Simulation summary

PBEsol on HSE06 geometries predicts that a F_O-Sn_Si pair in α-quartz SiO2 (P3221, trigonal) (charge 0, spin 1/2, about C1 symmetry) has a total spin-up minus spin-down population of the F atoms of 0.00 electrons, a total spin-up minus spin-down population of the O atoms of 0.52 electrons, a total spin-up minus spin-down population of the Si atoms of 0.02 electrons and a total spin-up minus spin-down population of the Sn atoms of 0.46 electrons. r²SCAN-D4//ωB97X-D3(BJ) gives the gas-phase reaction Ru(cyclo[CHCHCHCHN])(EtCp) + Si(OH)4 → Ru(OSi(OH)3)(EtCp) + cyclo[CHCHCHCHNH] (second reactant: a molecular model of a silanol, in a model with no Si-H; surface modeled: silica) (remark: not checked against measurements; the new group bends back onto the metal, which a surface may not allow) an enthalpy change from reactants to products at 298 K of 119.5 kJ/mol. r²SCAN predicts that polar o-ZrO2 with 12.5% of the cations replaced by Ti ((001) film at -2% biaxial strain, one quasi-random Zr28Ti4O64 cell, single domain, axis 1 the long one and 3 along the polarization as counted from fluorite) (remark: not checked against measurements) has an effective piezoelectric coefficient d33,f of a clamped film along the film normal of -3.91 pm/V. ωB97M-V/SMD//B3LYP-D4 predicts that Si(OH)3-OGa(OH)2(H2O) in water (before any attack on the bond shown by the dash) has a Wiberg bond index (WBI) for the Si-O bond to the departing group of 0.82, a q_IAO(central Si) of 1.95 e, an intrinsic atomic orbital (IAO) charge of the departing oxygen of -1.03 e, an energy of the highest occupied molecular orbital of -11.000 eV and a LUMO energy level (E_LUMO, potentially a diffuse state) of 0.360 eV.